First-principles data

Task: estimate the DFT-PBEsol result for rhombohedral LaCuSe3 (R-3c, no. 167).
Answer: average DOS within approximately ±0.4 eV of the Fermi level 0.395 states/eV per atom

Q: What does HSEsol give for rhombohedral Ag8In3Bi (R3m, no. 160) (remark: doubtful: the k-mesh, or the interpolation on it, may be too coarse)?
A: The average DOS within approximately ±0.4 eV of the Fermi level is 0.238 states/eV per atom.

Q: What does N12 give for CdCoF5 (Immm) (spins ferromagnetic)?
A: The average DOS within approximately ±0.4 eV of the Fermi level is 0.544 states/eV per atom, the near-E_F spin polarization is -50.23 % and the largest on-site spin moment is 2.310 Bohr magnetons.

Task: estimate the DFT-PBEsol result for hexagonal Zr3IrCoNiAl3 (P-6, no. 174).
Answer: average DOS within approximately ±0.4 eV of the Fermi level 0.547 states/eV per atom